Computed values

## amorphous Ga-Zn-O with Ga:Zn = 1:2, Zn atom (bonded to 4 O; 3.15 Å from the defect) at an O vacancy (charge +2; the missing O was bonded to 1 Ga and 2 Zn; nearest metals Zn at 2.3 Å, Zn at 2.6 Å, Ga at 2.9 Å, Zn at 3.1 Å and Zn at 3.1 Å)
r2SCAN results
remark: such values missed their lab check; a learned potential made the glass
quadrupole coupling C_Q of ⁶⁷Zn: 22.3 MHz
field-gradient asymmetry η: 0.88

## the gas-phase dissociative ionization e⁻ + MoO2H(iPr-amd) → MoO2(iPr-amd)⁺ + H + 2 e⁻, iPr-amd: N,N'-diisopropylacetamidinato
PBE0-D3(BJ)//ωB97X-D3(BJ) results
remark: not checked against measurements
thermochemical threshold energy at 0 K: 9.36 eV

## clean m-HfO2(-111), Cl atom (bonded to Si, and to Hf of the surface; Cl-Si 2.15 Å, Cl-surface Hf 2.83 Å) of intact adsorbed Si2Cl6, 0.76 nm⁻² coverage
r2SCAN+rVV10 results
remark: at best metastable, as a reacted form is lower
height above the adsorbate-free surface's top heavy atom: 1.3 Å

## the reaction SiBrI2* → SiI2* + Br* on Si-terminated Mo5Si3(110)
rev-vdW-DF2 results
remark: further bonds break past the saddle
Br-Si distance in the transition state (breaking bond): 2.77 Å
magnitude of the transition state's imaginary frequency (rigid slab): 103 cm-1
net Bader charge on the adsorbate in the transition state: -0.66 e
zero-point correction to the forward barrier: -0.01 eV

## hexagonal La2O3, C_O center, net magnetization 1 μB (q = +1), 2 μB (q = 0), metastable geometry for q = 0
HSE06 results
remark: one charge is never the lowest (negative U); the host also self-traps holes; such values missed their lab check
emission width at 0 K (hole capture at charge 0): 0.44 eV

## unsupported 8-cation-layer (011) slab cleaved from ferroelectric o-Hf0.5Zr0.5O2 (Pca21), [001] polar axis, layer-by-layer Hf/Zr ordering, biaxial strain ε = +1.5%, adsorbate-free
r2SCAN+rVV10 results
remark: this method missed its lab check; it may have no barrier to the lower form; only metastable
change from the bulk in the spacing between cation layers 1 and 2 (counted from the polarization's positive face): -2.8 %
change from the bulk in the spacing between cation layers 2 and 3 (counted from the polarization's positive face): -1.1 %
change from the bulk in the spacing between cation layers 3 and 4 (counted from the polarization's positive face): -0.8 %
change from the bulk in the spacing between cation layers 4 and 5 (counted from the polarization's positive face): 5.1 %
change from the bulk in the spacing between cation layers 5 and 6 (counted from the polarization's positive face): -5.6 %
change from the bulk in the spacing between cation layers 6 and 7 (counted from the polarization's positive face): 12.1 %

## amorphous In-Ga-O with In:Ga = 2:1, In atom (bonded to 6 O; 3.77 Å from the defect) at an O vacancy (charge +2; the missing O was bonded to 2 In and 1 Ga; nearest metals Ga at 1.9 Å, In at 2.5 Å, In at 2.8 Å, In at 3.2 Å and In at 3.6 Å)
HSE06 on r2SCAN geometries results
remark: such values missed their lab check, which had only other elements; a learned potential made the glass; includes a lasting rearrangement of the glass
quadrupole coupling C_Q of ¹¹⁵In: -343 MHz

## HF/H3O⁺ attack on the Si-N bond of SiF2-NH in the cyclic Si3N4 model cluster SiF2NH(SiH2NH) in aqueous solution, microsolvated by 3 additional H2O, c(preassociated etchant) = 1 mol/L, associative path
PBE0-D3(BJ)/SMD//B3LYP-D4 results
remark: this method missed its lab check
Gibbs energy of the reactant complex relative to the separated reactants (25 °C): 25.9 kJ/mol
Gibbs energy of the first intermediate relative to the separated reactants (adduct, 25 °C): -75.5 kJ/mol
Gibbs energy of the second intermediate relative to the separated reactants (adduct, 25 °C): -73.9 kJ/mol
Gibbs energy of the product complex relative to the separated reactants (25 °C): -132.4 kJ/mol

## γ-InSe (R3m) with Cl on 3.12% of the Se sites (5.3×10²⁰ cm⁻³), bulk layered crystal, periodic array of neutral dopants, site beside 3 In (in its layer's upper half, along z), at the undoped r2SCAN+rVV10 lattice, no spin-orbit coupling
HSE06 on r2SCAN+rVV10 geometries results
remark: not checked against measurements
shift of the valence band edge on doping (aligned at the host's cores): -0.061 eV
spectral weight kept by the valence band edge: 97 %
share of the valence band edge on Cl: 0.6 %
shift of the conduction band edge on doping (aligned at the host's cores): -0.107 eV
spectral weight kept by the conduction band edge: 97 %
share of the conduction band edge on Cl: 1.6 %

## reaction Co(Me-amd)2* → Co(CH3NC(CH2)NCH3)(Me-amd)* + H* on Si-terminated CoSi2(111) precovered with 8.1 H per nm², 1.49 nm² cell, Me-amd: N,N'-dimethylacetamidinate
RPBE//rev-vdW-DF2 results
remark: the layer has a lower arrangement that the search missed
energy of the transition state relative to the gas-phase reactant: -0.08 eV

## the gas-phase protolysis TaCl3I2 + HI → TaCl2I3 + HCl
ωB97X-D3(BJ) results
Ta-I distance (new bond in the first product): 2.61 Å
Ta-I Mayer bond order (new bond in the first product): 1.25
Hirshfeld charge on the Ta in the first product: 0.42 e
H-Cl distance (new bond in the second product): 1.28 Å
H-Cl Mayer bond order (new bond in the second product): 0.99

## Al(C2H5)2F on the Al-terminated (10-11) surface of Ni2Al3
detailed balance with unit sticking on optB88-vdW//rev-vdW-DF2 results
remark: the same calculation in rev-vdW-DF2 missed its lab check on binding energies
log10 of the desorption rate constant in s⁻¹ (200 °C): -3.1
log10 of the desorption rate constant in s⁻¹ (300 °C): 0.5
log10 of the desorption rate constant in s⁻¹ (400 °C): 3.0